Calculated properties

Co in place of Al at the coincident-lattice interface between the Al-terminated (001) face of θ-CuAl2 and the Ta-terminated (0001) face of WC-type TaN, most stable site, one solute atom per 1.08 nm², matched at 3:15 surface cells, rotated by 15°, TaN strained by 0.1% and -3.7%
functional: DFT-r2SCAN
remark: an idealized interface, with no sites tried inside the TaN; a lower, rearranged form isn't counted
shortest Co-Al distance from the solute: 2.41 angstrom
shortest Co-Cu distance from the solute: 2.50 angstrom
Q_Bader(Co solute): -1.44 e
local magnetic moment of the Co solute from Hirshfeld analysis: 1.10 μ_B
Voronoi volume VV of solute Co: 14.0 Å³